First-principles data

At the HSE06@PBE level, Sn substituting for Pb in alpha-PbO [P4/nmm] (1 in 16) shows a calculated widest gap near the Fermi level of 1.843 eV and a calculated gap between filled and empty levels of 1.843 eV. Measurements on undoped PbO (tetragonal, P4/nmm) find a band gap of 1.9 eV (indirect). At the GGA-PBE level, a substitutional Cu impurity at the Mg site in ordered Mg0.5Cd0.5S0.5Te0.5 [P3m1, no. 156] (under +1% of biaxial strain in the (0001) plane (on the ordered crystal's own axes), 1 in 9) (remark: doubtful) shows a net spin moment of the cell of 0.997 μB. According to GGA-PBEsol, Mo substituting for Hf (6-fold site) in Hf3Ge2 [P4/mbm] (1 in 18) has a density of states within about 0.4 eV of the Fermi level of 0.575 states/eV per atom. According to GGA-PBE, Ta6CN5 [Amm2, no. 38] has a bulk modulus of 300 GPa.